DFT results

## monoclinic ordered SrGa1.5Al2.5 (space group #3)
PBE+D3(BJ) results
formation energy: -0.31 eV per atom

## monoclinic NiZnGa4 (space group #12), -2.25% biaxial strain in the (001) plane
MACE-MPA-0 (machine-learned potential) results
energy relative to the unstrained cell: 6.072 meV/atom
mean in-plane stress, positive in tension: -2.510 GPa

## MnReO3F2 (space group Cmcm)
PBE+U results
formation energy: -2.32 eV per atom

## diamond cubic Sn, at 2 GPa
GGA-PBE results
density of states within about 0.2 eV of the Fermi level: 0.058 states/eV per atom

## rhombohedral Zr3W3Bi2 (space group #155)
optB86b-vdW results
density of states within about 0.2 eV of the Fermi level: 0.495 states/eV per atom

## CaMgF4 (space group P4/mmm)
PET-MAD-S 1.6 (machine-learned potential) results
volume: 11.7 Å³ per atom

## C15 YFe2 (space group Fd-3m)
RPBE results
magnetic moment: 1.10 μB per atom
experiment: saturation moment per atom 0.967 μB (0 K)

## tetragonal Sr3HfZr2O9 (space group #123), +1% uniaxial strain along [001]
PET-OMat-S (machine-learned potential) results
energy relative to the unstrained cell: 1.246 meV/atom
uniaxial stress, positive in tension: 2.738 GPa

## IrPtSi4 (space group R-3m), at 2 GPa
r²SCAN results
density of states within about 0.2 eV of the Fermi level: 0.192 states/eV per atom

## B2 CoAl (space group Pm-3m), at 5 GPa
DFT-LDA results
density of states within about 0.2 eV of the Fermi level: 0.387 states/eV per atom
mean Fermi velocity: 3.442 10⁵ m/s

## trigonal ordered InP0.25As0.5Sb0.25 (space group #156)
optB88-vdW results
volume: 30.8 Å³ per atom

## tetragonal Ruddlesden-Popper Sr3Hf2O7 (space group I4/mmm), at 7.5 GPa
GGA-PBE results
lattice constant a: 4.065 Å
lattice constant c: 20.66 Å
density: 7.118 g/cm³
mean distance to the nearest neighbour: 2.163 Å
shortest distance from Hf to its first shell of neighbours: 2.033 Å
longest distance from Hf to its first shell of neighbours: 2.064 Å